Computed values

At the r²SCAN level, tetragonal Ni$_{5}$PdFe$_{2}$ (I4/mmm) (remark: doubtful: it includes the strain energy of another functional's geometry) shows an excess enthalpy over a mechanical mixture of Pm-3m Ni$_{3}$Fe and Pm-3m Pd$_{3}$Fe of 39.51 meV per atom.